Within BEEF-vdW, the (100) surface of Mg2YAu (Cmcm) (10.9 Å film) is found to have a work function of 3.72 eV.
Within HSE06, a (100)-oriented orthorhombic PdY₃ surface (Pnma, No. 62) (7.0 Å thick) is found to have a work function of 2.95 eV.
Within optB88-vdW, a 2D form of Ta₂S is found to have a work function of 4.14 eV.
A (010)-oriented film of In₅AgLa₆ (approximately 8 Å thick, {110} in cubic notation, with gallium replacing the outermost indium) was studied in r²SCAN, where its work function equals 3.29 eV.